Simulation summary

pristine (100) facet of VN, recoil ejection of V from the surface, kick along the outward normal to the V atom, which has 5 V-N bonds to the surface and lies 0.33 Å below the highest atom, 0.67 nm² cell at 0 K, one trajectory after a recoil of 8.125 eV; r2SCAN molecular dynamics; magnetic moment from the spin density inside the V's atomic spheres at a simulation time of 9.58 fs 1.82 μ_B; magnetic moment from the spin density inside the V's atomic spheres at a simulation time of 20.09 fs 2.45 μ_B; magnetic moment from the spin density inside the V's atomic spheres at a simulation time of 29.65 fs 2.68 μ_B; magnetic moment from the spin density inside the V's atomic spheres at a simulation time of 43.39 fs 2.94 μ_B; magnetic moment from the spin density inside the V's atomic spheres at a simulation time of 60.09 fs 3.18 μ_B; magnetic moment from the spin density inside the V's atomic spheres at a simulation time of 82.55 fs 3.36 μ_B